formula & space group & case & theory & remark & result \\
\hline
ordered InP$_{0.75}$Sb$_{0.25}$ & P1 & neutral phosphorus vacancy (site 1 of 3), 32-atom cell & B1WC & doubtful: a missing or small moment may come from starting with too little spin, or none & theoretical maximum bandgap in the neighbourhood of the Fermi energy 0.416 eV; theoretical energy gap between occupied and unoccupied states 0.000 eV; net μ$_{spin}$ per cell 0.000 Bohr magnetons; largest atomic spin magnetic moment 0.000 Bohr magnetons \\
Hf3Si & - & (100) film, about 11 Å thick, with Zr for the outermost Hf & r2SCAN & - & work function φ 3.58 eV \\
Hf2Se & P63/mmc & - & optB86b-vdW & doubtful: it includes the strain energy of another functional's geometry & formation enthalpy -0.85 eV per atom \\
CaBiTe$_{2}$Br & C2/m & - & r2SCAN & - & CBM effective mass 0.27 m_0 \\
RhCo$_{4}$Ga$_{5}$(110) & P4/mmm & 4.1 Å film & PBEsol & - & specific surface energy 1.81 J/m² \\
CoNi$_{3}$CuAl$_{5}$ & P4mm & substitutional zinc on the nickel site (site 1 of 3), 1 in 12 & PBEsol & - & D(E) averaged from about 0.4 eV below to about 0.4 eV above E$_{F}$ 0.382 states/eV per atom; spin polarisation in the vicinity of the Fermi level 2.80 %; largest atomic spin magnetic moment 0.449 Bohr magnetons \\
Rh2Ni3 & Immm & (001) surface, 19.2 Å film & r²SCAN+rVV10 & - & total magnetic moment per atom 0.94 μB per atom \\
Hf3Zr3GaBi2 & P-62m & neutral Hf-on-Zr antisite, 27-atom cell & r2SCAN & - & D(E) averaged from about 0.4 eV below to about 0.4 eV above E$_{F}$ 0.385 states/eV per atom \\
Ti$_{4}$SbN$_{2}$S & P$\bar{6}$m2 & - & PET-MAD-S 1.6 (machine-learned potential) & - & Voigt–Reuss–Hill shear modulus 78.22 GPa; Young's modulus (Voigt–Reuss–Hill average) 199.6 GPa; C11 245.9 GPa; C12 103.4 GPa; C13 84.56 GPa; C33 301.8 GPa \\
V$_{6}$Cr$_{2}$Mo$_{3}$In & Immm & - & r2SCAN & - & volumetric mass density 8.023 g/cc; nearest-neighbor distance averaged over all atoms 2.558 Å; lattice parameter a 4.304 Å; b lattice parameter 6.111 Å; c-axis lattice parameter 12.79 Å; mean interatomic distance between chromium and its 8 nearest neighbouring atoms 2.575 Å \\
NbReS$_{2}$Te$_{2}$(110) & Imm2 & 5.1 Å film & HSE06 & doubtful & theoretical E$_{g}$ (direct) 0.656 eV \\
MoW2Pt12 & I4/m & - & EAM (force field) & - & Voigt–Reuss–Hill shear modulus 41.21 GPa; Young's modulus (Voigt–Reuss–Hill average) 116.6 GPa; C11 275.2 GPa; C12 201.9 GPa; C13 210.4 GPa; C33 255.3 GPa \\
Y2CdGe2 & P4/mbm & Zn substituting for Cd, 1 in 6 & r2SCAN & - & lattice parameter a 7.270 Å; c-axis lattice parameter 4.197 Å; average distance from the impurity site to the 4 nearest atoms 2.832 Å; volume change per atom -0.825 % \\
CaCu$_{2}$Si & R$\bar{3}$m & - & PBEsol & - & D(E) averaged from about 0.2 eV below to about 0.2 eV above E$_{F}$ 0.341 states/eV per atom; average Fermi velocity 6.871 10⁵ m/s \\
ZrRhCuSi2 & I-4m2 & Zn substituting for Cu, 1 in 5 & PBEsol & - & D(E) averaged from about 0.4 eV below to about 0.4 eV above E$_{F}$ 0.414 states/eV per atom \\
Na$_{3}$Ba$_{3}$As$_{2}$Bi(10$\bar{1}$0) & P$\bar{6}$2m & 7.1 Å film & HISS+SOC & - & theoretical E$_{g}$ (direct) 0.436 eV \\